DFT results

amorphous phase of In-Ga-Zn-O with 2:3:1 cation stoichiometry, O atom (bonded to 1 In, 1 Ga and 1 Zn; 3.28 Å from the defect) at an O vacancy holding one H (charge -1; as H on metal; the missing O was bonded to 1 In, 2 Ga and 1 Zn; nearest metals Zn at 1.5 Å, Ga at 1.8 Å, Ga at 2.1 Å, Zn at 2.6 Å and In at 3.6 Å)
functional: HSE06 on r2SCAN geometries
remark: such values missed their lab check; a learned potential made the glass; metals trap two of the electrons, and in HSE06 such forms are almost never as stable as charge +1
NQCC C_Q for ¹⁷O: 5.71 MHz

hydroxylated ZrO2(-111) in the monoclinic phase, with 4.5 bridging OH/nm², reaction O-H* + HfCp(OMe)3 → O-Hf(C5H5)(OMe)2* + MeOH (HfCp(OMe)3 = (cyclopentadienyl)trimethoxohafnium), 1.33 nm² cell, gas at 10 Pa
functional: transition-state theory on rev-vdW-DF2//r2SCAN+rVV10
remark: this method missed its lab check on sticking probabilities; a lower path may exist; includes a rearrangement of the surface; with estimated vibrations
base-10 logarithm of the unimolecular rate constant from the adsorbed state in s⁻¹ at 250 °C: 2.4

gaseous TiCpCl, name: chloro(cyclopentadienyl)titanium
functional: binary-encounter-Bethe (BEB) theory on Hartree-Fock orbitals with an ωB97M-V threshold
remark: not checked against measurements; Hartree-Fock's electronic state may differ from DFT's
total electron-impact ionization cross section Q_ion(8 eV): 0.0960 Å²
total electron-impact ionization cross section Q_ion(10 eV): 0.405 Å²
total electron-impact ionization cross section Q_ion(12 eV): 1.30 Å²
total electron-impact ionization cross section Q_ion(15 eV): 3.29 Å²
total electron-impact ionization cross section Q_ion(20 eV): 6.99 Å²
total electron-impact ionization cross section Q_ion(30 eV): 12.2 Å²

alpha-quartz GeO2 (P3_121, No. 152), point defect Sn_Ge, in the growth that favours it most, with chemical potentials relative to the elements of -0.33 eV for Sn and 0 eV for Ge
functional: r2SCAN with HSE06 band edges
remark: not checked against measurements
formation energy at the VBM for charge state +2: 1.04 eV
formation energy at the VBM for charge state 0: 1.26 eV
ΔHf (EF = E_VBM + Eg/2): 1.26 eV

Cl_S in free-standing monolayer 1T-PtS2
functional: r2SCAN+rVV10
remark: such values missed their lab check
donor level (1+/0) above Ev: 1.03 eV
donor level (1+/0) below Ec: 1.04 eV
position of the +1/0 defect transition level relative to E_vac: -5.65 eV
acceptor level (0/1-) above Ev: 2.06 eV
acceptor level (0/1-) below Ec: 0.00 eV
position of the 0/-1 defect transition level relative to E_vac: -4.62 eV

Si–Ge bond cleavage in Si(GeH3)(OH)2-GeH3 (a cluster model of SiGe) by H2F3⁻ in aqueous solution, 3 further explicit waters, etchant at 1 mol/L, associative path
functional: ωB97M-V/SMD//B3LYP-D4
remark: this method missed its lab check
ΔG(separated reactants → reactant complex) at 25 °C: 13.5 kJ mol⁻¹
free energy of TS1 (Si–F formation with H transfer) relative to the isolated reactants at 25 °C: 43.7 kJ mol⁻¹
Gibbs energy change from the separated reactants to the first intermediate (adduct) at 25 °C: 19.2 kJ mol⁻¹
relative Gibbs energy of TS2 (2 H transfers, 25 °C, separated reactants = 0): 37.0 kJ mol⁻¹
relative Gibbs energy of the adduct INT2 (25 °C, separated reactants as zero): 31.7 kJ mol⁻¹
Gibbs free energy change from the isolated reactants to transition state 3 (silicon–germanium bond scission) at 25 °C: 34.0 kJ mol⁻¹

clean Mo(110) surface, reaction CHO2* → H* + CO2 at a full inhibitor layer of HCOOH (bound by HCOOH → CHO2* + ½ H2; 7.2 per nm²), 1.54 nm² cell
functional: transition-state theory on rev-vdW-DF2//r2SCAN+rVV10
remark: r2SCAN+rVV10 missed its lab check on layers' densities and losses
Arrhenius activation energy for desorption of the gaseous product at 250 °C: 1.02 eV
lg(k_des/s⁻¹) for gaseous product desorption, T = 250 °C: 7.2

alpha-quartz SiO2 (P3_221, No. 154), nearest-neighbor H_i–Al_Si pair, charge +1, spin 1/2, about C1 symmetry, nucleus: O with 2 Si at 1.59 to 1.63 Å, 2.62 Å from the atom with the most spin
functional: r2SCAN on HSE06 geometries
remark: HSE06, which gave the structure, may spread the hole too far
nuclear quadrupole coupling constant of ¹⁷O: -4.89 MHz
spin-up minus spin-down electron count in the atom's Voronoi cell: 0.032 electrons